Simulation summary

B2 MnPd (space group Pm-3m), +5.4% shear strain between [110] and [001] by HSE03 (remark: not the ground state) → density of states within about 0.2 eV of the Fermi energy 0.424 states/eV per atom, degree of spin polarisation around E$_F$ -32.26 %, maximum local spin moment 4.464 μB, strain energy E$_s$ 10.70 meV per atom, σ$_{shear}$ 4.012 GPa [observed: unstrained MnPd (CuAuI type, P4/mmm): ordered moment 4.4 μB (for Mn, 298 K, neutron diffraction)]
GaHf$_4$P (space group I422) by v2-sregTM → density of states within about 0.2 eV of the Fermi energy 0.386 states/eV per atom